crystal & space group & case & method & remark & result \\
\hline
InGaZnO4 & P2/m & N on O's site next to W on In's site, with its cations ordered, in its lowest form at each charge & DFT (r2SCAN) & the supercell may bias an open shell's anisotropy; not checked against measurements & slope of the formation energy with tensile biaxial strain in the (001) plane (charge +1, Fermi level at the valence band top) 128 meV/%; slope of the formation energy with tensile strain under uniaxial stress along [100] (charge +1, Fermi level at the valence band top) 43 meV/% \\
(101) face of alpha-cristobalite SiO2 carrying 4.9 hydroxyls per square nanometre as single silanols & - & C atom (in C6H19HfInN3O2; bonded to 3 H and N; 1.3 Å above the adsorbate-free surface's top heavy atom) of the adsorbed product of the step In-O-H* + Hf(NMe2)4 → In-O-Hf(NMe2)3* + HNMe2 (earlier: InMe3 binds at O-H and loses Me as CH4, then H2O replaces the grafted group's Me with OH, releasing CH4 (twice)), surface coverage 0.61 nm⁻² & HSE06 ΔSCF on r²SCAN+rVV10 geometries & its lab check passed, but had no case like this; the product may have lower forms & core-level C 1s binding energy (from the vacuum level of the adsorbate-free surface, calibrated to one measured line) 290.92 eV \\